Q: What does r²SCAN + T-matrix and Boltzmann transport give for iron on the aluminum site in w-AlN (defect conc. 1E20/cm3, q = +1, 4 unpaired e⁻, excl. free-carrier scattering) (remark: this method missed its lab check on dopants that give free carriers; the defect's scattering is probably a little low; leaves out scattering by the defect's spin or reorientation; sensitive to a small gap between the defect's levels)?
A: The lattice thermal conductivity at 300 K (perpendicular to c) is 153 W/(m K) and the lattice thermal conductivity at 300 K (along c) is 151 W/(m K).

Task: estimate the r²SCAN+rVV10 result for the reaction Si-C + HCl → Si-Cl + H-C of one molecule with one Si-C bond in hydrogenated amorphous silicon carbonitride (SiCN:H) with 39% H (modelled as Si36N22C28H54) (at one 1.92 Å bond picked for a low transition state, with the attacked Si bonded to 2 N and 2 C, and the leaving C to 1 H and 3 Si at angles of 93°, 102° and 146° to the bond) (remark: the glass is a bond-switching model; the highest of 2 saddles).
Answer: calculated gap of the cell at Γ (at the transition state) 3.06 eV

Q: What does GGA-PBEsol give for carbon on the oxygen site in wurtzite ZnO (P6_3mc, hexagonal) (charge-neutral, N↑ − N↓ = 2) (remark: from a small supercell, whose images affect the defect strongly)?
A: The on-site force constant of C (softest direction) is 9.0 eV/Å², the on-site force constant of C (intermediate direction) is 9.8 eV/Å² and the on-site force constant of C (stiffest direction) is 14.4 eV/Å².

Q: What does HSE06 give for a C dangling bond back-bonded to three Si atoms near the interface of SiO2 on the polar faces of 4H-SiC (model 4) (0.8 Å into the 4H-SiC from interface 2, the C face, (000-1), of 4H-SiC against SiO2, total charge 0, reaction: C• + H2 → C-H + H) (remark: one path at one site in one model; the products have a lower arrangement; this method missed its lab check)?
A: The reverse barrier is 0.49 eV.

Q: What does ωB97M-V//ωB97X-D3(BJ) give for gaseous Si(CH2Ph)F3 (name: (benzyl)trifluorosilane) (remark: not checked against measurements)?
A: The vertical ionization energy is 9.06 eV and the adiabatic ionization energy is 8.77 eV.

Task: estimate the LDA result for Al-substituted polar orthorhombic Hf0.5Zr0.5O2 with Al on 6.25% of cation sites and 1.56% of the O sites vacant to compensate it (film constrained in plane to the (001) net of the polar phase, biaxially strained by 0%, own lowest-energy orientation, alloy modeled by one Hf15Zr15Al2O63 SQS) (remark: not checked against measurements).
Answer: shortest edge of the pseudocubic cell 4.977 Å, middle edge of the pseudocubic cell 5.003 Å and longest edge of the pseudocubic cell 5.179 Å

Q: What does r²SCAN-D4//ωB97X-D3(BJ) give for the electron-induced heterolysis Ir(OH)3 → Ir(OH)2⁺ + OH⁻ in the gas phase (remark: not checked against measurements; includes a large, rough spin-orbit shift)?
A: The thermochemical threshold energy at 0 K is 10.28 eV.

Q: What does r²SCAN ΔSCF on r²SCAN+rVV10 geometries give for a B atom (in BCl2; bonded to 2 Cl, and to O of the surface) of reacted BCl3 (split into BCl2 (on O) and Cl (on Si)) on amorphous SiO2 surface at a coverage of 4.1 F atoms per nm² (surface coverage 0.69 nm⁻²) (remark: its lab check passed, but had no case like this; one small patch, and a learned potential made the glass; the surface is metastable, as it has a lower form; other products may be lower)?
A: The core-level B 1s binding energy (from the vacuum level of the adsorbate-free surface, calibrated to one measured line) is 199.64 eV.

Q: What does r²SCAN ΔSCF on r²SCAN+rVV10 geometries give for a C atom (bonded to 2 H and C, and to Ir of the surface) of intact adsorbed AlEt3 on uncovered (111) face of iridium (surface coverage 0.98 nm⁻²) (remark: its lab check passed, but had no case like this; partly dissociated, with a bond stretched by over 18%)?
A: The core-level C 1s binding energy (from the Fermi level, calibrated to one measured line) is 283.90 eV.

Q: What does RPBE//r²SCAN+rVV10 give for the reaction O-H* + HfCl4 → O-HfCl3* + HCl (first ligand exchange) on hydroxylated α-Al2O3(0001) with 15.3 bridging OH/nm² (in-plane supercell area 1.37 nm²) (remark: r2SCAN+rVV10 missed its lab check on barriers)?
A: The activation barrier (from the adsorbed state) is 0.95 eV and the transition-state energy (relative to the separated reactants) is 0.35 eV.

Q: What does HSE06 on r²SCAN geometries give for an O atom (bonded to 3 In and 1 Zn; 3.32 Å from the defect) at interstitial H (charge -1; as a hydroxyl; nearest metals In at 2.7 Å, In at 2.8 Å, In at 2.8 Å, Ga at 2.9 Å and Zn at 3.3 Å) in a-In–Ga–Zn–O with cation ratio In:Ga:Zn = 3:1:2 (remark: such values missed their lab check; a learned potential made the glass; it may ionize in a larger cell; metals trap two of the electrons, and in HSE06 such forms are almost never as stable as charge +1)?
A: The quadrupole coupling C_Q of ¹⁷O is 2.03 MHz.

Q: What does r²SCAN give for carbon on the nitrogen site in β-Si3N4 (P6_3/m, hexagonal) (N site with 3 Si ligands, mean bond length 1.74 Å, net spin moment 1 μB when the charge is 0 and 0 μB when it is -1, metastable geometry at charge 0)?
A: The mass-weighted displacement ΔQ between the charge states (0/-1) is 0.89 amu^½ Å and the largest displacement of an atom between the charge states (0/-1) is 0.07 Å.

Q: What does r²SCAN give for a pair made of a carbon vacancy and boron on the carbon site in B1 TiC (in the lowest-energy configuration along its migration path) (remark: a rival form or path lies close; not checked against measurements)?
A: The lowest principal value of the elastic dipole (positive if it expands the crystal) is 3.9 eV, the middle principal value of the elastic dipole (positive if it expands the crystal) is 4.6 eV and the highest principal value of the elastic dipole (positive if it expands the crystal) is 6.0 eV.

Task: estimate the PBEsol on rescaled r²SCAN geometries result for a free-standing 0.9 nm thick (010) film of TiSi2 (Cmcm) (6 atomic layers, both faces Si-terminated and cut 1.99 Å above the next Ti layer, 300 K, current along [001]) (remark: not checked against measurements).
Answer: ballistic conductance per width 9.15 G₀/nm, ballistic conductance per cross-sectional area 0.791 ×10¹⁵ S/m², ratio to the bulk's ballistic conductance per area 2.06 and ratio to the bulk's conductivity (at the same constant relaxation time) 1.68

Task: estimate the rev-vdW-DF2 result for the reaction Co(acac)3(g) + 3/2 SiH3Cl(g) → CoSi(s) + 9/4 CH3CHCHC(CH3)O(g) + 1/2 SiHCl3(g) + 15/4 CO(g) + 7/2 H2(g) (acac: acetylacetonate) (remark: this method missed its lab check, putting depositions too far uphill).
Answer: electronic reaction energy 5.03 eV, reaction free energy with each gas at 1 bar (200 °C) -1.22 eV, reaction free energy with each gas at 1 bar (300 °C) -2.36 eV and reaction free energy with each gas at 1 bar (400 °C) -3.50 eV

Q: What does dielectric-dependent range-separated hybrid r²SCAN give for N on S's site in free-standing monolayer SnS (puckered)?
A: The most stable charge with Fermi level in mid gap is -1 e, the highest stable charge is 1 e and the lowest stable charge is -1 e.

Task: estimate the DD-PBE0 on HSE06 geometries result for a pair made of the hydrogen interstitial and boron on the silicon site in sinoite (Si2N2O) (charge +1, spin 1/2, about C1 symmetry, nucleus: O with 1 B at 1.43 Å and 1 Si at 1.64 Å, 2.45 Å from the atom with the most spin).
Answer: isotropic ¹⁷O hyperfine coupling a -19.5 MHz, axial ¹⁷O hyperfine coupling b (A∥ = a + 2b) -6.39 MHz, quadrupole coupling eQVzz/h of ¹⁷O -6.76 MHz and net spin on the atom (in its Voronoi cell) 0.034 electrons

Task: estimate the r²SCAN+rVV10 result for a surface N atom (bonded to 6 Ti; 2.3 Å below the surface's top heavy atom; one of 12 alike) of TiN(111), with a full layer of F in the places of the next N (remark: an idealized termination).
Answer: shortest bond length N-Ti 2.04 Å and longest bond length N-Ti 2.11 Å

Task: estimate the LC-ωPBE-D3(BJ)/SMD//B3LYP-D4 result for the reaction H2O + [Ga(OH)3(NH2)]⁻ = NH3 + [Ga(OH)4]⁻ (aqueous, as written) (1 M in pure H2O, no dissociation, no explicit solvent waters) (remark: checked against only a few measurements).
Answer: Gibbs energy of reaction at 25 °C -49.7 kJ/mol

Task: estimate the r²SCAN-D4//ωB97X-D3(BJ) result for the gas-phase ion-pair formation e⁻ + Al(iPr)Cl → AlCl⁻ + iPr⁺ + e⁻ (remark: not checked against measurements).
Answer: thermochemical threshold energy at 0 K 8.24 eV

Q: What does harmonic transition-state theory on RPBE//rev-vdW-DF2 give for P(CH3)2* dissociation into PCH3* and CH3* on Cu(111)?
A: The log10 of the forward rate constant in s⁻¹ (200 °C) is -2.1, the log10 of the forward rate constant in s⁻¹ (300 °C) is 0.5, the log10 of the forward rate constant in s⁻¹ (400 °C) is 2.3 and the log10 of the backward rate constant in s⁻¹ (300 °C, per site at unit coverages) is 6.2.

Q: What does DD-PBE0 on HSE06 geometries give for Sn on Hf's site in monoclinic HfO2 (P21/c) (charge +1, spin 1/2, about C1 symmetry, nucleus: O with 3 Hf at 2.03 to 2.16 Å, 2.82 Å from the atom with the most spin)?
A: The isotropic ¹⁷O hyperfine coupling a is -6.83 MHz, the axial ¹⁷O hyperfine coupling b (A∥ = a + 2b) is -9.28 MHz, the quadrupole coupling eQVzz/h of ¹⁷O is -1.27 MHz and the net spin on the atom (in its Voronoi cell) is 0.053 electrons.

Task: estimate the B3LYP-D4/C-PCM with no outer waters result for aqueous [Fe(NO3)(OH)(H2O)4]⁺ (octahedral, sextet, ligand bound by 1 O; ligand, in any protonation state: nitrate) (remark: a structure keeps a stray imaginary mode).
Answer: bond length from Fe to the ligand's O 2.067 Å, bond length from Fe to hydroxide 1.826 Å, shortest bond length from Fe to water 2.106 Å and longest bond length from Fe to water 2.123 Å

Q: What does HSE06-D3(BJ)//r²SCAN+rVV10 give for the reaction [C6H6N]* + HfCl4 → Cl* + [C6H6N]HfCl3 at a full inhibitor layer of aniline (bound by aniline + OH* → C6H6N* + H2O; 2.7 per nm²), less one molecule per cell, on amorphous TiO2 with 4.1×10¹⁴ OH/cm² (in-plane cell area 1.46 nm²) (remark: not checked against measurements; one patch of a glass that a learned potential made)?
A: The reaction energy (from the separated reactants to the separated products) is 0.48 eV.

Task: estimate the RPBE//r²SCAN+rVV10 result for the etch step (*Si)2(*SiF)Si• + BCl3(g) → (*Si)2(*SiF)SiCl + BCl2(g) (the dangling bond taking Cl from BCl3) on mono-F-terminated Si(100)-(2×1) (one F bonded to each dimer atom) (1.18 nm² slab cell) (remark: not checked against measurements).
Answer: reaction energy (from the separated reactants to the separated products) 1.03 eV

Task: estimate the r²SCAN result for missing O atom near the interface of amorphous SiO2 with amorphous InGaZnO4 (3.1 Å into the amorphous InGaZnO4 from interface 2, total charge +2, reaction: H in the O vacancy + H on a nearby anion → the vacancy + H2) (remark: one path at one site in one model; the H2 is bound to the site; the end is hardly a minimum; the reactants have a lower arrangement; not checked against measurements).
Answer: reaction energy (final less initial state) 0.94 eV

Q: What does PBEsol on rescaled r²SCAN geometries give for a free-standing (0001) nanofilm (thickness 0.8 nm) of MoP (P-6m2, hexagonal) (5-atomic-layer slab, Mo termination on both surfaces, ordered F overlayer adsorbed on the upper one at a coverage of 5.5 atoms/nm²) (remark: not checked against measurements)?
A: The adsorption energy per F atom (against ½ F2, negative if bound, without zero-point energy) is -4.15 eV.

Task: estimate the DD-PBE0 result for self-trapped holes (a peroxide at charge +2) in amorphous In2O3 (on atoms within a few Å of an O site at the top of the valence band, originally bonded to In at 2.06 Å, In at 2.15 Å, In at 2.17 Å, Fermi level at the conduction band minimum, against the perfect film) (remark: a learned potential made the glass; not checked against measurements, and a related check on crystals missed; a single hole may be bound too weakly; one site in one model).
Answer: formation energy (charge +1) 1.50 eV

Q: What does ωB97X-D3(BJ) give for the Al(CH3)3···H pre-reaction complex for gas-phase abstraction leading to Al(CH2)(CH3)2 + H2 (spin-1/2 state)?
A: The entropy at 298 K and 1 bar relative to the separated reactants is -77.3 J/(mol K), the Al-H distance (additional bond between the two reactants) is 1.60 Å, the Al-H Mayer bond order (additional bond between the two reactants) is 0.94, the total Hirshfeld charge on the first reactant's atoms is 0.18 e and the net spin population on the first reactant's atoms is 0.98.

Task: estimate the r²SCAN result for an O atom (bonded to 3 In; to 3 In and 1 Zn without the defect; 3.80 Å from the defect) at an O vacancy holding one H (charge -1; as H on metal; the missing O was bonded to 1 In and 2 Zn; nearest metals Zn at 1.2 Å, In at 1.9 Å, Zn at 2.1 Å, Ga at 3.1 Å and Zn at 3.7 Å) in low-density a-InGaZnO4 model with ρ = 5.53 g·cm⁻³ (remark: not checked against measurements; a learned potential made the glass; metals trap two of the electrons, and in HSE06 such forms are almost never as stable as charge +1; includes a lasting rearrangement of the glass; without the cell's charged background, about 0.2 eV higher per unit of positive charge; with the core hole its sign may differ).
Answer: initial-state O 1s binding-energy shift (relative to its element's mean in the defect-free film) -0.29 eV and initial-state O 1s binding-energy shift (relative to the same atom without the defect) -0.53 eV

Task: estimate the LDA result for planar-constrained hexagonal h-Al0.75Sc0.25N with 16.7% of the cations replaced by Y (ε_xx = ε_yy = 0% referred to the wurtzite phase's (0001) plane, one SQS realization, Al28Sc12Y8N48) (remark: not checked against measurements).
Answer: energy relative to the wurtzite film 187.9 meV per formula unit

Q: What does r²SCAN give for an O atom (bonded to 2 In and 1 Ga; 3.20 Å from the defect) at interstitial H (charge -1; as a hydroxyl; nearest metals Ga at 2.5 Å, In at 2.6 Å, In at 2.7 Å, Ga at 2.8 Å and In at 3.1 Å) in a-In–Ga–Zn–O with cation ratio In:Ga:Zn = 4:1:1 (remark: not checked against measurements; a learned potential made the glass; metals trap two of the electrons, and in HSE06 such forms are almost never as stable as charge +1; includes a lasting rearrangement of the glass; without the cell's charged background, about 0.2 eV higher per unit of positive charge; with the core hole its sign may differ)?
A: The initial-state O 1s binding-energy shift (relative to its element's mean in the defect-free film) is -0.50 eV and the initial-state O 1s binding-energy shift (relative to the same atom without the defect) is -0.08 eV.